DFT results

[PBEsol] Sc₄WRu₅ (P4/mmm), (1 1 0) face, 6.6 Å film: calculated band-gap energy = 0.00 eV
[GW (G0W0 from r²SCAN)] CaCdI₄ (C2/m): calculated band-gap energy = 4.13 eV
[r²SCAN+SOC] ZrTaSi (I4/mmm), (001) surface, 7.3 Å film: calculated band-gap energy = 0.00 eV
[TM] BaZnGa (P6₃/mmc), (112̄0) face, 10.9 Å film: calculated band-gap energy = 0.00 eV
[HISS] gadolinium orthovanadate, (100) film, about 7 Å thick: calculated band-gap energy = 5.32 eV
[r2SCAN] NbIr5Ga4 (P4/mmm): calculated band-gap energy = 0.00 eV
[r²SCAN+SOC] LaAuZn₂Si (Imm2), (1 0 0) face, 12.7 Å film: calculated band-gap energy = 0.00 eV
[PBEsol] LaSeCl (Pnma), (1 0 0) face, 15.0 Å film: calculated band-gap energy = 1.19 eV